Computed values

Li3Ag3Sn (10-10) (P6_3/m, No. 176) by r2SCAN+rVV10 → work function 3.7 eV
LuPt2Cu3 (30-31) (P6/mmm, No. 191) by r2SCAN+rVV10 → work function 4.2 eV
TmNb2Al4 (I4/mmm), (301) surface by r2SCAN+rVV10 → work function 3.9 eV
C15 YIr2 (311) (Fd-3m, No. 227) by r²SCAN → work function 4.0 eV
Mg4NiRh (11-22) (P6_222, No. 180), non-spin-polarized by r2SCAN+rVV10 → work function 3.9 eV
TiVTc2 (Fm-3m), (110) surface by r²SCAN → work function 4.5 eV
LaHo2Si4 (110) (Immm, No. 71) by r²SCAN → work function 3.6 eV
Sc5Pb3 (10-10) (P6_3/mcm, No. 193) by PBEsol → work function 4.4 eV
W3Si4 (110) (I4/mmm, No. 139) by r²SCAN → work function 4.4 eV
Nd2CuGe3 (113) (Fmmm, No. 69) by r²SCAN → work function 3.9 eV
Pr3Re2O9 (113) (P-1, No. 2) by r²SCAN → work function 4.4 eV
DyTaN2 (012) (Pnma, No. 62) by r²SCAN → work function 2.8 eV
Cu3Ga (30-31) (P6_3/mmc, No. 194) by r²SCAN → work function 4.7 eV
Nb3Al2 (110) (P4/mbm, No. 127) by r²SCAN → work function 3.6 eV
Sr3Mg2In9 (013) (Immm, No. 71) by r²SCAN → work function 3.0 eV
Heusler Co2HfAl (210) by r²SCAN → work function 4.0 eV
CsCu4Se3 (103) (P4/mmm, No. 123) by r²SCAN → work function 3.8 eV
Cu2Te2Se (1-10) (P-1, No. 2) by r²SCAN → work function 4.9 eV
Hf3SnN (Cmcm), (010) surface by r²SCAN → work function 4.5 eV
LaNi2In2 (213) (I4/mmm, No. 139), non-spin-polarized by r2SCAN+rVV10 → work function 3.7 eV
Sc3Sn (0001) (P6_3/mmc, No. 194) by r²SCAN → work function 3.7 eV
Ta2PtBe2 (301) (P4/mbm, No. 127) by r²SCAN → work function 4.4 eV
Ni7Pt4 (112) (P-1, No. 2) by r²SCAN → work function 5.0 eV
Sc2InN (10-10) (P6_3/mmc, No. 194) by r2SCAN+rVV10 → work function 3.5 eV
Y2CoSn6 (130) (Cmmm, No. 65), non-spin-polarized by r²SCAN → work function 4.3 eV
Rh5Pt4 (211) (I4/mmm, No. 139) by r²SCAN → work function 4.9 eV
ordered AuIn0.5Al0.5 (11-2) (P2_1/m, No. 11) by r²SCAN → work function 4.4 eV
YIrGe (101) (Pnma, No. 62) by r2SCAN+rVV10 → work function 3.1 eV
Cu5Au6 (123) (Immm, No. 71) by RPBE → work function 4.8 eV
Zr2V3Si4 (010) (Pnma, No. 62) by r²SCAN → work function 4.6 eV
Ti3P-type Ta3Si (110) by PBEsol → work function 3.9 eV
Li3MgAg6 (110) (P4mm, No. 99) by r²SCAN → work function 3.8 eV